With PBEsol, we obtain for Zr5Mo in #12 (+1.2% equibiaxial strain in (001)) a cell volume per atom of 21.1 Å^3/atom.